Simulation summary

Neutral Ge(C) in Ge2Si5C [I-4] (32-atom cell, from the pure elements) was studied in PET-OMAD-S (machine-learned potential), where its ΔE_f equals 0.51 eV.
Within DFT (LDA), neutral O(i) in SiCO4 [C2221] (24-atom cell, from the pure elements) (remark: doubtful: it includes the strain energy of another functional's geometry) is found to have a ΔE_f of 1.18 eV.
Within PET-OMat-S (machine-learned potential), neutral H(i) in MoTaC2 [P-6m2] (36-atom cell, from the pure elements) is found to have a ΔE_f of 0.03 eV.
Neutral Va(Al) (next to 12 Al) in Al6Ga [C2/m] (35-atom cell, Al-rich) was studied in DFT-PBE (remark: doubtful: it includes the strain energy of another functional's geometry), where its ΔE_f equals 0.62 eV.
Within DFT-PBE, a neutral Pb vacancy in Au2PbP2 [Cmcm] (30-atom cell, from the pure elements) is found to have a ΔE_f of 0.51 eV.
Within DFT-PBE, neutral Cu(Se) in lanthanum copper oxyselenide (LaCuOSe) [P4/nmm] (32-atom cell, from the pure elements) (remark: doubtful: it includes the strain energy of another functional's geometry) is found to have a ΔE_f of 3.31 eV.
Neutral Va(Ti) (site 2 of 2) in NbTaTiC3 [Pm] (24-atom cell, from the pure elements) was studied in DFT-PBEsol, where its ΔE_f equals 6.50 eV.
Within DFT-PBE, neutral Va(In) in rock-salt indium nitride (32-atom cell, In-rich) (remark: doubtful: it includes the strain energy of another functional's geometry) is found to have a ΔE_f of 3.30 eV.